First-principles data

1. an O vacancy near the interface of GeO2 on Ge(001), 0.9 Å into the amorphous GeO2 from interface 2, at a site bonded to 2 Ge: TASK (remark: one site in one model; one charge is only metastable; the same calculation in HSE06 missed its lab check) +2/+1 trap level above the germanium valence band edge -0.25 eV, +2/0 trap level above the germanium valence band edge -1.17 eV, +1/0 trap level above the germanium valence band edge -2.08 eV, 0/-1 trap level above the germanium valence band edge 1.64 eV, 0/-2 trap level above the germanium valence band edge 1.11 eV